AlB2-type vanadium diboride(10-11) slab; r2SCAN+rVV10; WF 4.8 eV; vs observed: VB2 (P6/mmm): work function 3.95 eV (thermionic constant term, thermionic emission)
SrIr2Si2 in I4/mmm, (001) surface; r2SCAN+rVV10; WF 1.8 eV
ThCr2Si2-type SrCo2Si2 in I4/mmm, (001) surface, no spin; r2SCAN+rVV10; WF 2.0 eV
ZrCu2Zn(110) slab in Fm-3m, #225; r2SCAN+rVV10; WF 4.1 eV
ZrIn3(110) slab in I4/mmm, #139; r2SCAN+rVV10; WF 4.0 eV
Sc2Au2Sn(210) slab in P4/mbm, #127; r2SCAN meta-GGA; WF 4.3 eV